{"formula": "AuP2I", "sg": "Pmma", "xc": "PET-OMat-S (machine-learned potential)", "ΔEf [eV atom⁻¹]": 0.08}
{"formula": "orthorhombic BaH₂", "xc": "optB88-vdW", "remark": "doubtful: it includes the strain energy of another functional's geometry", "ΔEf [eV atom⁻¹]": -0.63, "experimental value": "formation enthalpy -178.7 kJ/mol (single crystal, 298 K)"}
{"formula": "NbWTe2S2", "case": "sheet", "xc": "GGA-PBEsol", "ΔEf [eV atom⁻¹]": -0.63}
{"formula": "trigonal MgCdTe₂", "sg": "P3m1, no. 156", "xc": "GGA-PBEsol", "ΔEf [eV atom⁻¹]": -0.60}
{"formula": "triclinic Ga₂AlAs₂Sb", "sg": "P1, no. 1", "xc": "PET-OMat-S+D3(BJ) (machine-learned potential)", "ΔEf [eV atom⁻¹]": -0.23}
{"formula": "cubic Cd₄RbK₃Cl₁₂", "sg": "Im3̄m, no. 229", "xc": "GGA-PBE", "ΔEf [eV atom⁻¹]": -1.47}
{"formula": "orthorhombic Al₂In₄B₂SbAs₇", "sg": "Amm2, no. 38", "xc": "MACE-MPA-0 (machine-learned potential)", "ΔEf [eV atom⁻¹]": -0.05}
{"formula": "monoclinic Au₃CdP₆", "sg": "C2, no. 5", "xc": "PBE+D3", "remark": "doubtful: it includes the strain energy of another functional's geometry", "ΔEf [eV atom⁻¹]": -0.12}
{"formula": "HfScZr2Cu4Si8", "sg": "I4mm", "xc": "GGA-PBE", "ΔEf [eV atom⁻¹]": -0.48}
{"formula": "monoclinic Sn₂VSSe₅", "sg": "Cm, no. 8", "case": "freestanding sheet, thickness 1 layer", "xc": "PBE+D3(BJ)", "ΔEf [eV atom⁻¹]": -0.34}
{"formula": "monoclinic ZnGeTe₃", "sg": "Pm, no. 6", "xc": "GGA-PBEsol", "ΔEf [eV atom⁻¹]": -0.05}
{"formula": "CdHgS2", "sg": "Cm", "xc": "DFT-LDA", "remark": "doubtful: it includes the strain energy of another functional's geometry", "ΔEf [eV atom⁻¹]": -0.48}